| crystal | symmetry | case | theory | remark | result |
|---|---|---|---|---|---|
| MgAg14Al | Amm2 | neutral Ag vacancy (site 4 of 7), 32-atom cell, from the pure elements | AM05 | doubtful: it includes the strain energy of another functional's geometry | E_f 1.06 eV |
| Mo2Ti2S7Te | P3m1, #156 | neutral molybdenum-on-titanium antisite defect (6-fold site), periodic cell with 36 atoms | r2SCAN+D3(BJ) | - | mean outward NN displacement Δr around the defect -0.019 Å; largest displacement of a host atom 0.031 Å |
| GdTaO4 | P2/c | La substituting for Gd, 1 in 4 | r²SCAN | - | total spin magnetic moment of the cell 21 μB; maximum local spin moment 6.752 μB |
| Cu6Ta7 | R-3m, #166 | hafnium-for-tantalum substitution (12-fold site), 1-in-28 replacement | r²SCAN | - | substitutional energy 0.06 eV |
| MgY3Pd2CuAl2 | Amm2 | - | GGA-PBEsol | - | mean atomic volume 19.6 Å³ per atom |
| PbCdRb2 | Cmcm, #63 | neutral rubidium self-interstitial, vs. pure elements, 32 atoms/cell | LDA | doubtful: it includes the strain energy of another functional's geometry | E_f 0.30 eV |
| pyrite-type PdSe2 | - | vanadium-for-palladium substitution, 1-in-8 replacement | rev-vdW-DF2 | - | mean density of states in a window of roughly ±0.4 eV centred on E_F 0.626 states/eV per atom |
| AlPtFeHf | F-43m, #216 | (110) slab, 10.9 Å thick film | GGA-PBEsol | doubtful | mean density of states in a window of roughly ±0.2 eV centred on E_F 0.550 states/eV per atom; electron spin polarization in an energy window around E_F -2.64 %; maximum local spin moment 1.647 μB |